{"formula": "Ta-doped β-Ga2O3 (C2/m, 2.5% of Ga sites substituted, 9.5×10²⁰ cm⁻³)", "case": "charge-neutral periodic doping, site bonded to 6 oxygen atoms, cell fixed to the undoped r2SCAN lattice, no spin-orbit interaction", "xc": "TASK on r2SCAN geometries", "remark": "not checked against measurements", "magnetic moment per dopant atom [Bohr magnetons]": 1.01, "Ta local moment [Bohr magnetons]": 0.78, "local magnetic moment on the neighbors of Ta [Bohr magnetons]": -0.06}
{"formula": "Al-doped 3C-SiC (F-43m) with 3.12% of the C sites substituted (1.5×10²¹ cm⁻³)", "case": "periodic neutral impurities, r2SCAN lattice of the undoped host, spin-orbit coupling neglected", "xc": "LAK on r2SCAN geometries", "remark": "not checked against measurements", "magnetic moment per dopant atom [Bohr magnetons]": 1, "Al local moment [Bohr magnetons]": 0.15, "local magnetic moment on the neighbors of Al [Bohr magnetons]": 0.20}
{"formula": "GaN (P63mc) with Cd on 2.78% of the Ga sites (1.2×10²¹ cm⁻³)", "case": "periodic array of neutral dopants, at the undoped r2SCAN lattice, no spin-orbit coupling", "xc": "LAK on r2SCAN geometries", "remark": "not checked against measurements; its carriers are neither clearly free nor bound", "magnetic moment per dopant atom [Bohr magnetons]": 0.95, "Cd local moment [Bohr magnetons]": 0.06, "local magnetic moment on the neighbors of Cd [Bohr magnetons]": 0.43}
{"formula": "4H-SiC (P63mc) with Al on 2.78% of the C sites (1.3×10²¹ cm⁻³)", "case": "periodic array of neutral dopants, site beside 4 Si (quasi-cubic), at the undoped r2SCAN lattice, site symmetry 3m, no spin-orbit coupling", "xc": "DFT (r2SCAN)", "remark": "not checked against measurements; another form is close in energy, and other methods may prefer it", "magnetic moment per dopant atom [Bohr magnetons]": 0.99, "Al local moment [Bohr magnetons]": 0.14, "local magnetic moment on the neighbors of Al [Bohr magnetons]": 0.20}
{"formula": "N-doped 3C-SiC (F-43m) with 3.7% of the Si sites substituted (1.8×10²¹ cm⁻³)", "case": "ordered doping, neutral 3m-symmetry centers, lattice parameters constrained to undoped r2SCAN values, excluding spin-orbit coupling", "xc": "TASK on r2SCAN geometries", "remark": "not checked against measurements", "magnetic moment per dopant atom [Bohr magnetons]": 1, "N local moment [Bohr magnetons]": 0.26, "local magnetic moment on the neighbors of N [Bohr magnetons]": 0.28}
{"formula": "2H-WS2 (P63/mmc) substitutionally doped with chlorine to 5.7×10²⁰ cm⁻³ (1.56% of the sulfur sites)", "case": "layered bulk, neutral dopants in a periodic supercell, undoped r2SCAN+rVV10 lattice parameters, without SOC", "xc": "LAK on r2SCAN+rVV10 geometries", "remark": "not checked against measurements; its carriers are neither clearly free nor bound", "magnetic moment per dopant atom [Bohr magnetons]": 0.88, "Cl local moment [Bohr magnetons]": 0.04, "local magnetic moment on the neighbors of Cl [Bohr magnetons]": 0.61}
{"formula": "2H-phase MoSe2 (P63/mmc) with 6.25% substitution of Br for Se (dopant density 2.0×10²¹ cm⁻³)", "case": "layered bulk, neutral dopants in a periodic supercell, undoped r2SCAN+rVV10 lattice parameters, without SOC", "xc": "LAK on r2SCAN+rVV10 geometries", "remark": "not checked against measurements; its carriers are neither clearly free nor bound", "magnetic moment per dopant atom [Bohr magnetons]": 0.97, "Br local moment [Bohr magnetons]": 0.04, "local magnetic moment on the neighbors of Br [Bohr magnetons]": 1.2}
{"formula": "Ge (Fd-3m) with Te on 0.463% of the Ge sites (2.0×10²⁰ cm⁻³)", "case": "periodic array of neutral dopants, at the undoped r2SCAN lattice, no spin-orbit coupling, conduction band edge taken at L", "xc": "LAK on r2SCAN geometries", "remark": "not checked against measurements; its carriers are neither clearly free nor bound", "magnetic moment per dopant atom [Bohr magnetons]": 0.83, "Te local moment [Bohr magnetons]": 0.00, "local magnetic moment on the neighbors of Te [Bohr magnetons]": 0.30}
{"formula": "3C-SiC (F-43m) at a substitutional In doping level of 4.5×10²⁰/cm³ (0.926% of Si sites)", "case": "periodic neutral impurities, r2SCAN lattice of the undoped host, spin-orbit coupling neglected", "xc": "LAK on r2SCAN geometries", "remark": "not checked against measurements; its carriers are neither clearly free nor bound", "magnetic moment per dopant atom [Bohr magnetons]": 0.69, "In local moment [Bohr magnetons]": 0.05, "local magnetic moment on the neighbors of In [Bohr magnetons]": 0.15}
{"formula": "β-Ga2O3 (C2/m) with Mo on 2.5% of the Ga sites (9.5×10²⁰ cm⁻³)", "case": "periodic array of neutral dopants, site beside 6 O, at the undoped r2SCAN lattice, no spin-orbit coupling", "xc": "LAK on r2SCAN geometries", "remark": "not checked against measurements", "magnetic moment per dopant atom [Bohr magnetons]": 3, "Mo local moment [Bohr magnetons]": 2.54, "local magnetic moment on the neighbors of Mo [Bohr magnetons]": 0.13}
{"formula": "rhombohedral InGaZnO4 (R3m) with W substituting for 25% of the Zn (3.1×10²¹ dopants per cm³)", "case": "host crystal with unmixed Ga and Zn layers at its undoped r2SCAN lattice constants, regularly spaced neutral dopants on sites with mirror symmetry only, without spin-orbit effects", "xc": "HSE06 on r2SCAN geometries", "remark": "not checked against measurements; another form is close in energy, and other methods may prefer it", "magnetic moment per dopant atom [Bohr magnetons]": 2.89, "W local moment [Bohr magnetons]": 2.07, "local magnetic moment on the neighbors of W [Bohr magnetons]": 0.14}
{"formula": "3C-SiC (F-43m) at a substitutional B doping level of 7.6×10²⁰/cm³ (1.56% of C sites)", "case": "periodic neutral impurities, r2SCAN lattice of the undoped host, spin-orbit coupling neglected", "xc": "LAK on r2SCAN geometries", "remark": "not checked against measurements; its carriers are neither clearly free nor bound", "magnetic moment per dopant atom [Bohr magnetons]": 0.93, "B local moment [Bohr magnetons]": 0.14, "local magnetic moment on the neighbors of B [Bohr magnetons]": 0.08}